First-principles data

Within PBEsol, rhombohedral lutetium orthoaluminate (R3c) is found to have an E_form of -3.47 eV atom⁻¹.
Within PBE, an isolated sheet of Br4MoP4W3 is found to have an E_form of -0.07 eV atom⁻¹.
orthorhombic Ge6Hf2Ni7Zr2 (Fmmm) was studied in SevenNet-l3i5 (machine-learned potential), where its E_form equals -0.67 eV atom⁻¹.
A sheet of Pt2SSe3 (Pm) (1 layer) was studied in rev-vdW-DF2, where its E_form equals -0.30 eV atom⁻¹.
rhombohedral Al4AsIn4P3Sb4 (R3m) was studied in PBE, where its E_form equals -0.22 eV atom⁻¹.
tetragonal Rh2Si2Th (I4/mmm) was studied in r²SCAN+SOC (remark: doubtful: it includes the strain energy of another functional's geometry), where its E_form equals -1.15 eV atom⁻¹.
Na2Au3 (Immm) was studied in PBE+D3(BJ) (remark: doubtful: it includes the strain energy of another functional's geometry), where its E_form equals -0.21 eV atom⁻¹.
Within MACE-MPA-0 (machine-learned potential), orthorhombic N6Ti2VW3 (Imm2) is found to have an E_form of -0.82 eV atom⁻¹.
Within PBEsol+D3(BJ), an isolated sheet of paraguanajuatite (bismuth triselenide) (1L) is found to have an E_form of -0.28 eV atom⁻¹.
Within PBEsol, tetragonal AlCoRhTi (P4mm) is found to have an E_form of -0.74 eV atom⁻¹.
Within r²SCAN, Sb3Se8 (R-3) (remark: doubtful: it includes the strain energy of another functional's geometry) is found to have an E_form of -0.02 eV atom⁻¹.
HfZr4N5 (R-3m) was studied in PET-OMat-S (machine-learned potential), where its E_form equals -1.82 eV atom⁻¹.
TiSnSe4 (Pmn21) was studied in r²SCAN (remark: doubtful: it includes the strain energy of another functional's geometry), where its E_form equals -0.78 eV atom⁻¹.
Sn4SeS3 (Pm-3m) was studied in PBEsol, where its E_form equals -0.44 eV atom⁻¹.
Within SevenNet-l3i5 (machine-learned potential), Ag2NiSn (P4/nmm) (remark: doubtful: it relaxed to a cell whose proportions differ from the given one's by over 8%) is found to have an E_form of -0.07 eV atom⁻¹.
K4Ag2NbVS8 (F222) was studied in SevenNet-l3i5 (machine-learned potential), where its E_form equals -1.00 eV atom⁻¹.
Within PBE, Hf2ZrTiO8 (I-42m) is found to have an E_form of -3.37 eV atom⁻¹.
L11 CuNi was studied in SevenNet-0 (machine-learned potential), where its E_form equals 0.02 eV atom⁻¹.
rock-salt hafnium mononitride was studied in LDA (remark: doubtful: it includes the strain energy of another functional's geometry), where its E_form equals -2.23 eV atom⁻¹. Experimentally, HfN (Fm-3m) has a formation enthalpy of -88.2 kcal/mol (B1, 298 K).
trigonal ordered Sn0.25Ge0.75 (P3m1) was studied in PET-OMAD-S (machine-learned potential), where its E_form equals 0.05 eV atom⁻¹.
Within PBE, monoclinic Al3As4Ga2In5Sb6 (Pm) (remark: doubtful: it includes the strain energy of another functional's geometry) is found to have an E_form of -0.19 eV atom⁻¹.
Within optB86b-vdW, monoclinic Bi2Sb2SeTe5 (Cm) (remark: doubtful: it includes the strain energy of another functional's geometry) is found to have an E_form of -0.20 eV atom⁻¹.
Within PBEsol, Au3In (Pmmn) is found to have an E_form of -0.14 eV atom⁻¹.
Within PBEsol, tetragonal Al5IrNi2Ru2 (P4mm) is found to have an E_form of -0.71 eV atom⁻¹.